Q: What does r²SCAN give for the (001) surface of Pr5Si4 (space group P41212)?
A: The surface energy is 1.01 J/m².

Task: estimate the r²SCAN+rVV10 result for the (331) surface of Sc6Pd7Al16 (space group Fm-3m).
Answer: surface energy 1.72 J/m²

Task: estimate the r²SCAN result for the (111) Tb₄Rh₇As₆ surface (space group Im3̄m).
Answer: surface energy 1.26 J/m²

Q: What does r²SCAN give for the (100) half-Heusler MgCuSn surface?
A: The surface energy is 1.12 J/m².

Q: What does r²SCAN+rVV10 give for the (12-2) surface of C4P2F12 (space group P-1)?
A: The surface energy is 0.11 J/m².

Task: estimate the r²SCAN result for the (103) CaLaCo₄Ge₄ surface (space group P4/mmm).
Answer: surface energy 1.11 J/m²

Task: estimate the r²SCAN result for the (011̄2) MnFeGe surface (space group P3̄m1).
Answer: surface energy 1.34 J/m²

Task: estimate the r²SCAN+rVV10 result for the (100) surface of RbPbBr3 (space group Pnma).
Answer: surface energy 0.23 J/m²